Q: What does HISS give for a Ni dopant on a Ca site in Al₂CaO₄ [P2₁/m] (1-in-4 replacement)?
A: The computed widest gap near the Fermi level is 5.501 eV, the computed gap between filled and empty levels is 5.501 eV, the net spin moment of the cell is 2 μB and the largest spin moment on one atom is 1.754 μB.